DFT results

formula; space group; method; result
hexagonal W6TaCsS14; P-6, no. 174; hybrid DFT (HSE06); calculated band gap with spin-orbit coupling 1.97 eV
triclinic (H3O)8HgSn3Cl24·32H2O; P-1, no. 2; hybrid DFT (HSE06); calculated band gap with spin-orbit coupling 1.42 eV
triclinic NaGeSi12C12H9; P1, no. 1; HSEsol; "calculated band gap with spin-orbit coupling 3.48 eV; density 2.40 g/cm³; energy above competing phases 52 meV/atom"
orthorhombic N8O16AuP7F48; Cmmm, no. 65; HSE06+D3; "calculated band gap with spin-orbit coupling 4.67 eV; density 2.78 g/cm³; energy above competing phases 8 meV/atom"
orthorhombic ZrTiSi4B8H32F16; C222, no. 21; hybrid DFT (HSE06); calculated band gap with spin-orbit coupling 5.50 eV
triclinic IrSn15Ti4O39F; P1, no. 1; r²SCANh; "calculated band gap with spin-orbit coupling 1.51 eV; density 6.68 g/cm³; energy above competing phases 47 meV/atom"
triclinic Hf15SrO31; P1, no. 1; hybrid DFT (HSE06); calculated band gap with spin-orbit coupling 4.80 eV
tetragonal Zn16RuGe8Si7As32; P-4, no. 81; r²SCANh; "calculated band gap with spin-orbit coupling 1.17 eV; density 5.12 g/cm³; energy above competing phases 26 meV/atom"
triclinic GaVP4O14; P-1, no. 2; hybrid DFT (HSE06); calculated band gap with spin-orbit coupling 2.53 eV
IrTa7Nb7ReO40; Cm; r²SCANh; "calculated band gap with spin-orbit coupling 1.34 eV; density 4.91 g/cm³; energy above competing phases 100 meV/atom"
tetragonal Ta2Zn2NF11; P4/mmm, no. 123; hybrid DFT (HSE06); "calculated band gap with spin-orbit coupling 5.27 eV; density 4.64 g/cm³; energy above competing phases 11 meV/atom"
Zr25O30SeS19; I4; hybrid DFT (HSE06); "calculated band gap with spin-orbit coupling 1.81 eV; density 5.84 g/cm³; energy above competing phases 35 meV/atom"